Calculated properties

compound; space group; case; method; result
BaPtGa₃; I4mm; neutral missing gallium atom (4-fold site), 25-atom supercell; LDA; average DOS within approximately ±0.4 eV of the Fermi level 0.519 states/eV per atom
LaIr₄Ge₆; -; thin film exposing the (001) face, film thickness ~9 Å, plane indexed on the ordered lattice, Si replacing the outermost Ge atoms; SG4; E_vac − E_F 4.83 eV